Calculated properties

1. Mo(110) (clean surface), surface Mo atom (bonded to 10 Mo, and to 2 C of the adsorbate; level with the adsorbate-free surface's top heavy atom) beside intact adsorbed Mo(CO)6, surface coverage 0.89 nm⁻²: RPBE ΔSCF on r2SCAN+rVV10 geometries (remark: its lab check passed, but had no case like this; partly dissociated, with a bond stretched by over 18%) Mo 3d5/2 binding energy (referenced to the Fermi level, calibrated to one measured line) 227.58 eV, XPS chemical shift of Mo 3d5/2 from the substrate component -0.31 eV